First-principles data

[HSE06] Ta3Ru (Fm-3m), (110) surface, 4.5 Å film (remark: doubtful): density of states within about 0.2 eV of the Fermi level = 0.596 states/eV per atom
[HSE06] La2Rh3Au (R-3m, no. 166), neutral Va_Rh, supercell size: 24 atoms: density of states within about 0.4 eV of the Fermi level = 0.515 states/eV per atom
[HSE06] Ta2WAl(110) (P4/mmm, no. 123), 7.0 Å slab (remark: doubtful: it includes the strain energy of another functional's geometry): surface energy = 2.54 J/m²
[PET-MAD-S 1.6 (machine-learned potential)] ZrTi2Ru3 (P4/mmm, no. 123) (remark: without LO-TO splitting): highest zone-center phonon frequency = 316 cm⁻¹